HISS predicts that an O_{N}-B_{Si} pair in beta-N4Si3 [P63/m] (on the N site with 3 Si neighbours at a mean 1.73 Å, net spin 0 μB at charge 0 and 1 μB at charge -1) (remark: one charge is never the lowest (negative U)) has a ΔQ (0/-1) of 1.36 amu^½ Å and a largest atomic displacement between the 0 and -1 charge states of 0.35 Å.

DD-r2SCAN gives a V_{C}-Si_{C} pair in cubic diamond (C) (net spin 1 μB at charge +1 and 2 μB at charge 0) a ΔQ (+1/0) of 0.32 amu^½ Å and a largest atomic displacement between the +1 and 0 charge states of 0.05 Å.

HISS gives a V_{O}-S_{O} pair in monoclinic HfO2 (on the O site with 3 Hf neighbours at a mean 2.08 Å and the O site with 3 Hf neighbours at a mean 2.08 Å, net spin 1 μB at charge +1 and 0 μB at charge 0, in a metastable form at charge 0) a ΔQ (+1/0) of 3.46 amu^½ Å and a largest atomic displacement between the +1 and 0 charge states of 0.16 Å.

DD-r2SCAN predicts that the C_{O} defect in α-Al2O3 [R-3c] (net spin 1 μB at charge +3 and 0 μB at charge +2) (remark: it has rearranged away from the named sites) has a ΔQ (+3/+2) of 1.59 amu^½ Å and a largest atomic displacement between the +3 and +2 charge states of 0.21 Å.

HSE06 predicts that F on C's site next to a vacancy of C in 4H-SiC [P63mc] (on the quasi-cubic site of C and the quasi-cubic site of C, net spin 1 μB at charge +2 and 0 μB at charge +1, in a metastable form at charge +1) has a ΔQ (+2/+1) of 1.21 amu^½ Å and a largest atomic displacement between the +2 and +1 charge states of 0.17 Å.

HSE06 gives In on Si's site next to interstitial C in diamond cubic Si [Fd-3m] (net spin 1 μB at charge 0 and 0 μB at charge -1) a ΔQ (0/-1) of 0.98 amu^½ Å and a largest atomic displacement between the 0 and -1 charge states of 0.09 Å.

DD-r2SCAN predicts that the V_{Si} defect in zircon (O4SiZr) (net spin 1 μB at charge -1 and 0 μB at charge -2, in a metastable form at charge -2) (remark: one charge is never the lowest (negative U)) has a ΔQ (-1/-2) of 6.25 amu^½ Å and a largest atomic displacement between the -1 and -2 charge states of 0.75 Å.

HSE06 gives Sn on Zr's site in monoclinic ZrO2 [P21/c] (net spin 1 μB at charge +1 and 0 μB at charge 0) a ΔQ (+1/0) of 2.64 amu^½ Å and a largest atomic displacement between the +1 and 0 charge states of 0.16 Å.

r²SCAN gives a V_{O}-Mg_{Hf} pair in HfO4Zr [Pc] (on the O site with 2 Hf + 2 Zr neighbours at a mean 2.19 Å, net spin 1 μB at charge -1 and 0 μB at charge -2, in a metastable form at charge -1) a ΔQ (-1/-2) of 2.31 amu^½ Å and a largest atomic displacement between the -1 and -2 charge states of 0.11 Å.

HISS predicts that the Na_{Ca} defect in fluorite CaF2 (net spin 2 μB at charge +1 and 1 μB at charge 0) has a ΔQ (+1/0) of 4.44 amu^½ Å and a largest atomic displacement between the +1 and 0 charge states of 0.56 Å.

DD-r2SCAN predicts that a Mg_{Ga}-Li_{Ga} pair in hexagonal GaN (net spin 2 μB at charge -1 and 1 μB at charge -2) (remark: the pair isn't bound at some charges) has a ΔQ (-1/-2) of 1.86 amu^½ Å and a largest atomic displacement between the -1 and -2 charge states of 0.17 Å.

HISS predicts that the O_{N} defect in sinoite (N2OSi2) (net spin 0 μB at charge +1 and 1 μB at charge 0) (remark: one charge is never the lowest (negative U)) has a ΔQ (+1/0) of 5.29 amu^½ Å and a largest atomic displacement between the +1 and 0 charge states of 0.91 Å.

HISS predicts that the Fe_{Y} defect in cubic O3Y2 [Ia-3] (on the Y site with 6 O neighbours at a mean 2.28 Å, net spin 4 μB at charge +1 and 5 μB at charge 0) has a ΔQ (+1/0) of 2.47 amu^½ Å and a largest atomic displacement between the +1 and 0 charge states of 0.21 Å.

r²SCAN gives the Cr_{Ti} defect in antiferrodistortive O3SrTi (net spin 0 μB at charge +2 and 1 μB at charge +1) (remark: the same atoms are lower as another defect; depends on the cell's size; may include a distortion of the host itself) a ΔQ (+2/+1) of 2.27 amu^½ Å and a largest atomic displacement between the +2 and +1 charge states of 0.11 Å.

HSE06 gives an In vacancy near the interface of Al2O3 on In-terminated InP(001) (1.2 Å into the InP from interface 1, the upper cation-terminated (001) face of InP against Al2O3, at a site bonded to 2 O + 2 P) (remark: one site in one model; one charge is only metastable; this method missed its lab check; includes rebonding) a ΔQ (-1/-3) of 21.2 amu^½ Å.

DD-r2SCAN predicts that the Ir_{Al} defect in wurtzite AlN [P63mc] (net spin 0 μB at charge +2 and 1 μB at charge +1) has a ΔQ (+2/+1) of 1.33 amu^½ Å and a largest atomic displacement between the +2 and +1 charge states of 0.14 Å.

HSE06 predicts that a Zr_{Si}-As_{Si} pair in α-quartz O2Si [P3221] (net spin 1 μB at charge 0 and 0 μB at charge -1) (remark: one charge is never the lowest (negative U)) has a ΔQ (0/-1) of 6.04 amu^½ Å and a largest atomic displacement between the 0 and -1 charge states of 0.33 Å.

HSE06 predicts that interstitial H in wurtzite BeO [P63mc] (net spin 1 μB at charge 0 and 0 μB at charge -1) (remark: one charge is never the lowest (negative U)) has a ΔQ (0/-1) of 1.47 amu^½ Å and a largest atomic displacement between the 0 and -1 charge states of 0.22 Å.

HSE06 gives H_i in the interfacial region of HfO2 on Si(001) (7.9 Å into the Si from interface 2, the lower (001) face of Si against HfO2, bonded to 2 Si at charge +1, bonded to 1 Si at charge -1) (remark: one site in one model; its depth differs with its charge; this method missed its lab check; includes rebonding) a ΔQ (+1/-1) of 7.1 amu^½ Å.

HSE06 gives a V_{In}-F_{O} pair in c-In2O3 (on the In site with 6 O neighbours at a mean 2.19 Å, net spin 2 μB at charge +2 and 1 μB at charge +1) (remark: the same atoms are lower as another defect) a ΔQ (+2/+1) of 2.93 amu^½ Å and a largest atomic displacement between the +2 and +1 charge states of 0.17 Å.

r²SCAN predicts that the Fe_{Mg} defect in B1 MgO (net spin 4 μB at charge +2 and 5 μB at charge +1) has a ΔQ (+2/+1) of 1.47 amu^½ Å and a largest atomic displacement between the +2 and +1 charge states of 0.15 Å.

HSE06 predicts that oxygen vacancy near the SiO2/Ge(001) interface (5.3 Å into the amorphous SiO2 from interface 2, at a site bonded to 2 Si) (remark: one site in one model; one charge is only metastable; this method missed its lab check; includes rebonding) has a ΔQ (+1/0) of 10.9 amu^½ Å.

HISS predicts that interstitial O next to interstitial O in InGaZnO4 [P2/m] (with its cations ordered, net spin 0 μB at charge 0 and 1 μB at charge -1, in a metastable form at charge 0) (remark: it has rearranged away from the named sites; one charge is never the lowest (negative U); the pair isn't bound at some charges) has a ΔQ (0/-1) of 8.16 amu^½ Å and a largest atomic displacement between the 0 and -1 charge states of 1.37 Å.

HSE06 gives interstitial H near the interface of orthorhombic HfO2(100) on amorphous Al2O3 (0.2 Å into the amorphous Al2O3 from interface 1, bonded to 1 O at charge +1, bonded to 2 Al at charge -1) (remark: one site in one model; its depth differs with its charge; this method missed its lab check; includes rebonding) a ΔQ (+1/-1) of 8.1 amu^½ Å.

HSE06 predicts that N on O's site in rhombohedral LaAlO3 [R-3c] (net spin 1 μB at charge +4 and 0 μB at charge +3) (remark: it has rearranged away from the named sites) has a ΔQ (+4/+3) of 2.95 amu^½ Å and a largest atomic displacement between the +4 and +3 charge states of 0.22 Å.

HISS gives a H_{i}-Ca_{Ga} pair in monoclinic Ga2O3 (on the Ga site with 6 O neighbours at a mean 2.00 Å, net spin 1 μB at charge +1 and 0 μB at charge 0) a ΔQ (+1/0) of 3.00 amu^½ Å and a largest atomic displacement between the +1 and 0 charge states of 0.24 Å.

HSE06 predicts that N on O's site near the interface of amorphous Al2O3 on amorphous InGa3Zn2O8 (6.3 Å into the amorphous InGa3Zn2O8 from interface 1, at a site bonded to 1 Ga + 2 In + 1 Zn) (remark: one site in one model; one charge is only metastable; the glass itself may hold the carrier; includes a wider rearrangement of the stack; not converged with the cell's size; an unsure charge correction; its depth differs with its charge; this method missed its lab check; includes rebonding) has a ΔQ (+3/+2) of 48.0 amu^½ Å.

HSE06 predicts that Ga-vacancy defect near the interface of a pseudomorphically strained Al0.5Ga0.5N epilayer on GaN(0001) (1.0 Å into the GaN from interface 1, the Ga face, (0001), of GaN against Al0.5Ga0.5N, at a site bonded to 4 N) (remark: one site in one model; the defect moves or rebonds away from this site; includes a wider rearrangement of the stack; this method missed its lab check; includes rebonding) has a ΔQ (+3/0) of 11.7 amu^½ Å.